DFT results

- OsGe [P213], (221) surface: r²SCAN (remark: may be polar) E_surf 1.8 J/m²
- Y₃IrO [#63]: the Boltzmann equation for a metal (on r2SCAN's electron-phonon coupling, with PBEsol's spin-orbit correction) electron mean free path λ at room temperature (r2SCAN, with any SOC correction) 4.0 nm, r2SCAN electron-phonon resistivity at room temperature, SOC-corrected where applicable 94.05 micro-ohm cm, 300 K resistivity of 8-nm-wide square nanowires from r2SCAN, corrected for spin-orbit interaction where applicable 79.0 micro-ohm cm, Drude relaxation time at room temperature 11.8 fs, resistivity anisotropy ρ_max/ρ_min (r2SCAN, with any spin-orbit correction) 4.41, phonon-limited resistivity at room temperature along the most conductive direction (r2SCAN, with any spin-orbit correction) 63.47 micro-ohm cm